DFT results

Compound	Symmetry	Case	expt.	Theory	Remark	Result
cubic BiAuCa	-	Lu-for-Ca substitution, site fraction 1/8	-	HSE06	-	density of states within about 0.4 eV of the Fermi energy 0.188 states/eV per atom
rock-salt TiN	Fm-3m	-	shear modulus = 192 GPa (cubic), Young's modulus = 450 GPa (298 K), C11 = 625 GPa (cubic), C12 = 165 GPa (cubic), C44 = 163 GPa (cubic)	vdW-DF-cx	-	density of states within about 0.4 eV of the Fermi energy 0.406 states/eV per atom; isotropic shear modulus μ (Hill approximation) 200.0 GPa; Young's modulus E in the Hill approximation 489.8 GPa; c11 634.7 GPa; c12 126.5 GPa; c44 170.4 GPa
cubic Cu3PSe4 (copper selenophosphate)	P-43m, cubic	-	-	rVV10	-	density of states within about 0.4 eV of the Fermi energy 0.390 states/eV per atom
cubic Pt3Ir	Pm-3m, cubic	neutral H interstitial defect, 32-atom host supercell	-	r²SCAN	-	density of states within about 0.4 eV of the Fermi energy 1.304 states/eV per atom
rhombohedral AuPd2Ca4	R-3m, rhombohedral	neutral Au-on-Pd antisite, 28-atom simulation cell, with respect to the elemental phases	-	r²SCAN	-	formation energy -0.31 eV
rhombohedral Zn3BeSe3S	R3m, rhombohedral	-	-	OFR2	-	atomic volume 20.2 Å3/atom
orthorhombic Ni3Co3GeSi5	Pmm2, orthorhombic	-	-	SCAN+rVV10	-	total magnetic moment per atom 0.14 μB/atom
trigonal AlGa5N3As3	P31m, trigonal	-	-	r²SCAN	-	density of states within about 0.4 eV of the Fermi energy 0.107 states/eV per atom
monoclinic Cu8Au2Si (100) surface	C2/m, monoclinic	6.3 Å thick	-	HSE06	-	work function 4.43 eV
tetragonal SrGa2S4 (strontium gallium sulfide)	I422, tetragonal	-	-	r²SCAN	-	E_onset (α = 10 μm⁻¹) 4.071 eV; 589 nm reflectivity 16.97 %; refractive index at 589 nm 2.401; optical extinction coefficient at a wavelength of 589 nm 0.000; refractive index at 193 nm 2.909; optical extinction coefficient at a wavelength of 193 nm 1.790
Cu3AgPd2	-	(101) surface slab, ~8 Å slab cut parallel to {310} of the cubic parent structure, with Ni occupying the outermost Cu sites	-	PBEsol	-	work function 4.65 eV
tetragonal Ag3Hf (100) surface	P4/nmm, tetragonal	4.8 Å thick	-	HSE06	-	calculated band-gap energy 0.00 eV
tetragonal Al2AuBaGe	I4mm, tetragonal	As-for-Ge substitution, site fraction 1/5	-	r²SCAN	-	substitution energy -0.49 eV
monoclinic Ca2SiO4 (calcium orthosilicate)	C2/c, monoclinic	(001) surface plane, 8.9 Å thick	-	MACE-MPA-0 (machine-learned potential)	-	surface energy 0.73 J m-2
monoclinic RuSc2LiO6	P2_1/c, monoclinic	-	-	PBEsol+DMFT	not the ground state	maximum long-time d-shell magnetic moment in the paramagnetic phase 2.342 Bohr magnetons; instantaneous d-shell moment (maximum over sites) 2.659 Bohr magnetons
monoclinic Cu2USr2S5 (010) surface	C2/m, monoclinic	3.9 Å thick	-	PBEsol	-	surface energy 0.71 J m-2
tetragonal Al4Ir5W	P4/mmm, tetragonal	-	-	SG4	-	density of states within about 0.2 eV of the Fermi energy 0.245 states/eV per atom
tetragonal ordered UMo0.5W0.5N4	I4/mmm, tetragonal	-	-	PBEsol	-	ΔEf -0.50 eV/atom
monoclinic InLa4Cl5	C2/m, monoclinic	-	-	r²SCAN+SOC	-	density of states within about 0.4 eV of the Fermi energy 0.518 states/eV per atom
hexagonal Ti2CSb (10-10) surface	P6_3/mmc, hexagonal	5.6 Å thick	-	r²SCAN	-	work function 3.19 eV
trigonal Hf6C	P-31m, trigonal	neutral vacant C site, 28-atom host supercell	-	OFR2	doubtful: the average over energy may be far from the value at the Fermi level itself, and can even change the other way	density of states within about 0.4 eV of the Fermi energy 0.762 states/eV per atom
hexagonal ZnSnTe2	P6_3mc, hexagonal	2D form, N = 3 layers	-	PBEsol+D3(BJ)	-	cleavage energy Ecl 0.73 J m-2
ScInO3	R3	P substituting for O (site 2 of 2), 1 in 24	-	r²SCAN	doubtful: the result may have an error that comes from the set-up or the analysis	⟨d⟩ from the doped site to its 4 NNs 2.551 Å
rhombohedral AlCu2Ba (10-10) surface	R-3m, rhombohedral	3.7 Å thick	-	PBEsol	-	density of states within about 0.2 eV of the Fermi energy 0.604 states/eV per atom
hexagonal BeO (beryllium monoxide)	P6_3/m, hexagonal	-	BeO (P63mc): band gap = 10.6 eV	PBEsol	-	calculated largest spacing between adjacent energy levels near the Fermi level 6.422 eV; calculated energy separation between the highest filled and lowest empty states 6.422 eV
tetragonal HfCo2Si2	I4/mmm, tetragonal	-	-	PBEsol	-	density of states within about 0.4 eV of the Fermi energy 0.549 states/eV per atom
trigonal Ag3Au2La4 (10-10) surface	P-3m1, trigonal	8.8 Å thick	-	r²SCAN+SOC	doubtful: it includes the strain energy of another functional's geometry	surface energy 0.95 J m-2
W3MoC2	P2/m	neutral C vacancy (site 3 of 4), 36-atom cell	-	r²SCAN	-	density of states within about 0.4 eV of the Fermi energy 0.478 states/eV per atom
tetragonal Zn5NiTi2	I4/mmm, tetragonal	neutral Ni-on-Ti antisite, 32-atom simulation cell, with respect to the elemental phases	-	PET-OMat-S (machine-learned potential)	-	formation energy 0.46 eV
hexagonal Fe3Mn3Ge2	P-6m2, hexagonal	In-for-Ge substitution (site 1 of 2), site fraction 1/6	-	r²SCAN	-	a-axis length 5.398 Å; unit cell dimension c 4.295 Å; ⟨d⟩ from the doped site to its 12 NNs 2.757 Å; ΔV_atom/V_atom 3.797 %
orthorhombic Sn4Al (001) surface	Ccce, orthorhombic	13.2 Å thick	-	EV93	doubtful	density of states within about 0.2 eV of the Fermi energy 0.471 states/eV per atom
orthorhombic Ti5C4O (001) surface	Immm, orthorhombic	7.6 Å thick	-	HSE06	doubtful: it includes the strain energy of another functional's geometry	surface energy 3.65 J m-2